Within DFT-HSE06, Mn1 Rh2 Sc1(110) [Fm-3m] (t_film = 6.5 Å) (remark: doubtful: it includes the strain energy of another functional's geometry) is found to have a surface energy per unit area of 1.87 J/m^2.
Within r²SCAN+D3(BJ)-ATM, ordered Y2AgIn0.5Ga0.5(11-20) [R-3m] (t_film = 7.7 Å) is found to have a surface energy per unit area of 1.21 J/m^2.
Al2 Ga1 In3 N6(100) [C2] (t_film = 5.0 Å) was studied in r²SCAN+D3(BJ), where its surface energy per unit area equals 2.16 J/m^2.
Within DFT-r2SCAN, Va_O⁰ (next to 1 Cu and 1 Fe) in Ba1 Cu4 Fe1 La4 O13 [P4/m] (46-atom cell, μ_i = μ_i(pure element)) is found to have a ΔE_f of 2.90 eV.